RS-DDH gives KAlSe2O8 (P-3m1) (under an applied pressure of 8 GPa) an onset energy of strong light absorption (abs. coeff. 10/μm) of 8.333 eV, a R at 589 nm of 5.493 %, a 589 nm refractive index of 1.612, an extinction coefficient at 589 nm of 0.000, a 193 nm refractive index of 1.742 and an extinction coefficient at 193 nm of 0.000.

PBEsol gives MgHfRh4Zn2 (I4mm) a DOS within ~0.4 eV of E_F of 0.368 states/eV per atom and a ΔE relative to the P4/mmm ordered structure (100% unlike pairs) of -3.004 meV/atom.

HSE06 predicts that HfTiNi2Si2 (R3m) (-0.5% biaxial strain in the (0001) plane) has a theoretical lowest direct band-gap energy E_dir of 1.533 eV, a hole effective mass (harmonic mean over directions) of 0.688 m_0, an E_strained − E_unstrained of 1.075 meV/atom and an avg. in-plane stress (+ = tension) of -1.777 GPa.

LDA predicts that Ni6Au2SnPb11 (Pm) has a DOS within ~0.4 eV of E_F of 0.511 states/eV per atom.

r2SCAN gives Pb3Hg2Zn3S8 (P3m1) a volume of 26.2 Å3/atom.

HISS predicts that C8H10N2 (P21/c) (under an applied pressure of 8 GPa) (remark: doubtful) has an electron effective mass m* of 1.13 m_0.

r2SCAN gives Ta4Ni3 (P6/mmm) an elastic tensor component C33 of 443.6 GPa, an elastic tensor component C44 of 98.99 GPa, a ν_H of 0.262, an isotropic aggregate V_P of 5.198 km/s, a transverse elastic wave velocity in the polycrystal of 2.952 km/s and an elastic-constant Debye temperature T_D of 400.2 K.

r2SCAN gives CuAlSTe (P1) a volume of 22.7 Å3/atom.